Calculated properties

amorphous SiO2 surface with an OH density of 4.1 nm⁻², reaction Ru(tmm)(CO)3 → Ru(tmm)(CO)2* + CO (Ru(tmm)(CO)3 = tricarbonyl(trimethylenemethane)ruthenium) at a full inhibitor layer of 1,3-dimethylimidazol-2-ylidene (bound by IMe + H* → C5H9N2*; 0.7 per nm²), 1.45 nm² of surface per supercell by ωB97M-V//r2SCAN+rVV10 (remark: not checked against measurements; from a constrained structure, not a true saddle; one patch of a glass that a learned potential made; the slab has a lower form) → transition-state energy (relative to the separated reactants) 0.93 eV, activation barrier (from the adsorbed state) 1.68 eV, shift of the transition-state energy by the inhibitor (inhibited less uninhibited surface, each at its best site) 0.09 eV
bare W(110), reaction [C2H5O]* + HfCp2Me2 → Me* + [C2H5O]Hf(C5H5)2Me (HfCp2Me2 = bis(cyclopentadienyl)dimethylhafnium) at a full inhibitor layer of ethanol (bound by EtOH → C2H5O* + ½ H2; 6.7 per nm²), less one molecule per cell,, 1.48 nm² cell by rev-vdW-DF2//r2SCAN+rVV10 (remark: not checked against measurements; a higher saddle may lie on the way; an inhibitor lifts off the surface, over an unknown barrier; includes a rearrangement of the surface; the reference layer relaxed to a lower form; the top may be a constrained point on the way into the layer) → transition-state energy (relative to the separated reactants) 1.89 eV
amorphous Si3N4 with surface densities of 4.3 NH2 and 4.3 NH per nm², reaction [C5HF6O2]* + HfCl4 → Cl* + [C5HF6O2]HfCl3 at a full inhibitor layer of hexafluoroacetylacetone (enol) (bound by Hhfac + NH2* → C5HO2F6* + NH3; 1.7 per nm²), less one molecule per cell,, 1.16 nm² of surface per supercell by optB88-vdW//r2SCAN+rVV10 (remark: not checked against measurements; from a constrained structure, not a true saddle; its edge-sharing tetrahedra may be unusually reactive; one patch of a glass that a learned potential made; other bonds change too; the slab has a lower form) → transition-state energy (relative to the separated reactants) 0.30 eV, activation barrier (from the adsorbed state) 2.12 eV
bare Ru(0001) surface, reaction MoO2Cl2 → MoOCl2* + O* at a full inhibitor layer of butanethiol (bound by BuSH → C4H9S* + ½ H2; 5.7 per nm²), less one molecule per cell,, 1.57 nm² of surface per supercell by optB88-vdW//r2SCAN+rVV10 (remark: not checked against measurements; the inhibitors move aside, over an unknown barrier; the top may be a constrained point on the way into the layer) → transition-state energy (relative to the separated reactants) -0.54 eV, shift of the transition-state energy by the inhibitor (inhibited less uninhibited surface, each at its best site) 1.93 eV
amorphous Al2O3 with 7.2 OH per nm², reaction C5HF6O2* + H2 → Hhfac + H* at a full inhibitor layer of hexafluoroacetylacetone (enol) (bound by Hhfac + OH* → C5HO2F6* + H2O; 2.7 per nm²), 1.11 nm² cell by optB88-vdW//r2SCAN+rVV10 (remark: r2SCAN+rVV10 missed its lab check on layers' densities and losses; one patch of a glass that a learned potential made; the slab has a lower form) → transition-state energy (relative to the separated reactants) 1.72 eV, largest barrier from a minimum on the path itself 1.62 eV, reaction energy (from the separated reactants to the adsorbed products) 1.69 eV, reaction energy (from the separated reactants to the separated products) 2.46 eV, desorption energy of the gaseous product 0.77 eV
amorphous TiO2 surface with an OH density of 4.1 nm⁻², reaction O-[C4H12NSi]* + Hf(NMe2)4 → O-Hf(NMe2)3* + [C4H12NSi]NMe2* (Hf(NMe2)4 = tetrakis(dimethylamido)hafnium) at a full inhibitor layer of bis(dimethylamino)dimethylsilane (bound by SiMe2(NMe2)2 + H* → SiC4H12N* + C2H7N; 2.0 per nm²), less one molecule per cell,, 1.46 nm² of surface per supercell by r2SCAN+rVV10 (remark: not checked against measurements; from a constrained structure, not a true saddle; one patch of a glass that a learned potential made; the true top may be higher) → transition-state energy (relative to the separated reactants) -0.19 eV, activation barrier (from the adsorbed state) 1.84 eV
bare Mo(110) surface, reaction SiMe2(NMe2)2 → C6H17N2Si* + H* (by C-H scission; SiMe2(NMe2)2 = bis(dimethylamino)dimethylsilane), 1.12 nm² of surface per supercell by RPBE//r2SCAN+rVV10 (remark: r2SCAN+rVV10 missed its lab check on barriers) → transition-state energy (relative to the separated reactants) 1.06 eV
native oxide of molybdenum, modeled as amorphous MoO3 with 4.1 OH per nm², reaction Ru(tmm)(CO)3 → Ru(tmm)(CO)2* + CO (Ru(tmm)(CO)3 = tricarbonyl(trimethylenemethane)ruthenium) at a full inhibitor layer of 3-hexyne (bound by hexyne + H* → C6H11*; 2.7 per nm²), less one molecule per cell,, 1.46 nm² of surface per supercell by HSE06-D3(BJ)//r2SCAN+rVV10 (remark: not checked against measurements; an unconfirmed saddle; one patch of a glass that a learned potential made) → transition-state energy (relative to the separated reactants) 1.25 eV, activation barrier (from the adsorbed state) 2.06 eV, shift of the transition-state energy by the inhibitor (inhibited less uninhibited surface, each at its best site) -0.07 eV
bare TiN(100), reaction Mo(PhEt)2 → C16H19Mo* + H* (by C-H scission, on the surface's metal atoms; Mo(PhEt)2 = bis(ethylbenzene)molybdenum) at a full inhibitor layer of butanal (bound by butanal → C4H7O* + ½ H2; 5.6 per nm²), less one molecule per cell,, 1.78 nm² cell by optB88-vdW//r2SCAN+rVV10 (remark: not checked against measurements; from a constrained structure, not a true saddle) → transition-state energy (relative to the separated reactants) 1.38 eV, activation barrier (from the adsorbed state) 2.53 eV, shift of the transition-state energy by the inhibitor (inhibited less uninhibited surface, each at its best site) 1.48 eV
amorphous HfO2 with 6.7 OH per nm², reaction [I]* + Hf(NMe2)4 → NMe2* + [I]Hf(NMe2)3 (Hf(NMe2)4 = tetrakis(dimethylamido)hafnium) at a full inhibitor layer of iodoethane (bound by EtI → C2H5* + I*; 1.7 per nm²), 1.19 nm² cell by HSE06-D3(BJ)//r2SCAN+rVV10 (remark: not checked against measurements; from a constrained structure, not a true saddle; one patch of a glass that a learned potential made; the constraint may raise the top) → transition-state energy (relative to the separated reactants) -0.52 eV
bare Cu(111), reaction Ru(tmm)(CO)3 → Ru(CO)3* + tmm* (Ru(tmm)(CO)3 = tricarbonyl(trimethylenemethane)ruthenium) at a full inhibitor layer of aniline (bound by aniline → C6H6N* + ½ H2; 5.4 per nm²), less one molecule per cell,, 1.48 nm² cell by rev-vdW-DF2//r2SCAN+rVV10 (remark: not checked against measurements; the top may be a constrained point on the way into the layer) → transition-state energy (relative to the separated reactants) 2.61 eV, activation barrier (from the adsorbed state) 3.03 eV, shift of the transition-state energy by the inhibitor (inhibited less uninhibited surface, each at its best site) 2.61 eV
hydrogenated amorphous SiC with 42 atomic percent hydrogen (simulated as Si40C44H60), reaction Si-C + HF → Si-F + H-C of one molecule with one Si-C bond, arithmetic mean across 3 typical bonds by r2SCAN on r2SCAN+rVV10 geometries (remark: barely checked against measurements; the glass is a bond-switching model; probably about 0.2 eV too low, to judge by coupled cluster on molecules; at some sites a higher saddle may lie on the way) → transition-state energy (relative to the free gas and the empty glass) 2.07 eV, activation barrier (from the molecule's lowest state beside the bond) 1.94 eV
clean C54-TiSi2(001) surface, reaction Ru(dmpd)2 → Ru(dmpd)* + dmpd* (with further changes of bonds; Ru(dmpd)2 = bis(2,4-dimethylpentadienyl)ruthenium), 1.57 nm² of surface per supercell by RPBE//r2SCAN+rVV10 (remark: r2SCAN+rVV10 missed its lab check on barriers; a higher saddle may lie on the way; other bonds change too; the saddle may be that of another motion; the slab has a lower form) → transition-state energy (relative to the separated reactants) 0.47 eV